Calculated properties

We ran DFT-r2SCAN on RbIrO4 (C2/c) and found that its E_above_hull is 21 meV/atom, its E_coh is 4.19 eV atom⁻¹, its mass per unit volume is 5.20 g/cm3 and its E_form (SOC) is -0.997 eV atom⁻¹.

We ran DFT-r2SCAN on YRu4B4 (yttrium ruthenium boride) (I4_1/acd) and found that its mean ε2 over 800–2500 nm (interband only, no Drude term) is 29.

When PrPtSi (praseodymium platinum silicide) (I4_1md) is calculated with DFT-r2SCAN, the single-crystal elastic constant C11 is 169 GPa, the single-crystal elastic constant C12 is 82.7 GPa, the single-crystal elastic constant C13 is 97.9 GPa, the single-crystal elastic constant C33 is 206 GPa, the single-crystal elastic constant C44 is 39.1 GPa and the single-crystal elastic constant C66 is 47.2 GPa.

We ran DFT-HSE06 on LiP5 (lithium phosphide) (Pna2_1) and found that its calculated VBM–CBM gap is 2.0 eV.

We ran DFT-r2SCAN on MgZnPbAs2 (P3m1) and found that its average volume per atom is 23 Å³ per atom.

We ran DFT-r2SCAN on Sc3Ni8Ga (R3m) and found that its average atomic basin volume of scandium from Bader analysis is 10.4 Å^3, its average atomic basin volume of nickel from Bader analysis is 13.7 Å^3 and its average atomic basin volume of gallium from Bader analysis is 15.1 Å^3.

We ran r2SCAN+rVV10 on YbOCl (R-3m) and found that its rigidity modulus is 24.0 GPa, its Young's modulus of elasticity is 61.1 GPa, its Poisson's coefficient ν is 0.27, its mass per unit volume is 6.81 g/cm3, its inverse volume compressibility is 35.9 GPa and its universal anisotropy factor AU is 3.8.

When intermetallic CaIrZnGa (Amm2) is calculated with DFT-r2SCAN, the ε2^inter(3 eV) is 10 and the ε2^inter(5 eV) is 4.2.

When NpPuO6Br2 (C2/m) is calculated with DFT-r2SCAN, the nearest-neighbour Pu–O distance is 1.73 Å, the nearest-neighbour Np–O distance is 1.87 Å and the nearest-neighbour spacing d(Br–Br) is 2.85 Å.

When La2Mg4PdPt (Amm2) is calculated with DFT-r2SCAN, the single-crystal elastic constant C11 is 80.2 GPa, the single-crystal elastic constant C12 is 55.0 GPa, the single-crystal elastic constant C13 is 34.0 GPa, the single-crystal elastic constant C22 is 83.9 GPa, the single-crystal elastic constant C23 is 46.8 GPa and the single-crystal elastic constant C33 is 108 GPa.

When SrCa2Pd9 (R-3m) is calculated with DFT-r2SCAN, the rigidity modulus is 40.9 GPa, the Young's modulus of elasticity is 109 GPa, the Poisson's coefficient ν is 0.34, the mass per unit volume is 8.37 g/cm3, the inverse volume compressibility is 113 GPa and the universal anisotropy factor AU is 0.28.

When Tl3PbCu2F9 (C2) is calculated with r2SCAN+U, the Pb-site Vzz is 12.3 ×10²¹ V/m², the quadrupole asymmetry parameter for lead is 0.77, the Cu-site Vzz is -21.4 ×10²¹ V/m², the quadrupole asymmetry parameter for copper is 0.38, the Cu quadrupolar coupling constant CQ (absolute value) is 114 MHz and the highest NQR transition frequency for Cu is 58.2 MHz.

When La6SnBi2Te3 (lanthanum tin bismuth telluride) (C2/m) is calculated with r2SCAN+rVV10, the DOS at EF is 0.38 per eV per atom.

We ran DFT-r2SCAN on ordered Mg0.25Zn0.75Al3 (P4/mmm) and found that its nearest-neighbour spacing d(Al–Al) is 2.81 Å, its nearest-neighbour Zn–Al distance is 2.81 Å and its nearest-neighbour Mg–Al distance is 2.83 Å.

When intermetallic Ba4Au (Pm-3m) is calculated with DFT-r2SCAN, the ΔEf is -0.3 eV atom⁻¹.

When C14H13O5P (P-1) is calculated with r2SCAN+rVV10, the average atomic basin volume of carbon from Bader analysis is 10.4 Å^3, the average atomic basin volume of hydrogen from Bader analysis is 5.4 Å^3, the average atomic basin volume of phosphorus from Bader analysis is 3.5 Å^3 and the average atomic basin volume of oxygen from Bader analysis is 17.6 Å^3.